First-principles data

Crystal & System & Functional & Remark & Result \\
\hline
W_Al substitutional defect at the coincidence-site interface of RuAl(110) and TiN(111) with Ti termination of TiN & one impurity atom per 1.64 nm², near-coincidence match of 13:21 surface cells, in-plane rotation 11.3°, misfit accommodated by straining TiN 1.7% and -1.2% & DFT-r2SCAN & this method missed its lab check; an idealized interface, with no sites tried inside the TiN; the conductor would break within itself first & Rice-Wang change in work of separation per solute atom, solute on the RuAl fracture surface (negative if embrittling) -0.24 eV; change in work of separation per unit area, solute on the RuAl fracture surface -0.02 J/m² \\
α-cristobalite SiO2(101) with 4.9 single silanols per nm² & reaction O-H* + O-AlMe(OiPr)* → (O)2Al(OiPr)* + CH4 (later ligand exchange; following O-H* + AlMe2(OiPr) → O-AlMe(OiPr)* + CH4; the grafted Al is bonded to one O and one OH of the surface), 1.63 nm² cell & transition-state theory on HSE06-D3(BJ)//r²SCAN+rVV10 with a CCSD(T) cluster correction & r2SCAN+rVV10 missed its lab check on barriers & log₁₀(k/s⁻¹) for barrier crossing at 100 °C 0.9; log₁₀(k/s⁻¹) for barrier crossing at 200 °C 3.4; log₁₀(k/s⁻¹) for barrier crossing at 300 °C 5.0; log₁₀(k/s⁻¹) for barrier crossing at 400 °C 6.1 \\
the aqueous cleavage of the Si-Si bond of SiH3-SiH3 (a cluster model of silicon) by F⁻ & 6 further explicit waters, etchant at 1 mol/L, an alternative to the lowest path found, direct path with no adduct & r²SCAN-D4/SMD//B3LYP-D4 & this method missed its lab check; rough, as a constrained structure stands in for a saddle & ΔG‡ at 25 °C (maximum rise in G from the reactants or any prior minimum) 98.4 kJ/mol \\
reaction Cu(hfac)(cod)(g) + 3/2 Al(CH3)2Cl(g) + 7/3 H2(g) → CuAl(s) + 1/2 AlCl3(g) + cod(g) + 7/3 C2H2(g) + 2 CO(g) + 4/3 CH3(g) + 6 HF(g) & cod: 1,5-cyclooctadiene, hfac: hexafluoroacetylacetonate & r²SCAN+rVV10//rev-vdW-DF2 & this method missed its lab check, putting depositions too far uphill & electronic energy of reaction 7.84 eV; Gibbs free energy change at 200 °C for gaseous reactants and products each at 1 bar 1.43 eV; Gibbs free energy change at 300 °C for gaseous reactants and products each at 1 bar 0.15 eV; Gibbs free energy change at 400 °C for gaseous reactants and products each at 1 bar -1.11 eV \\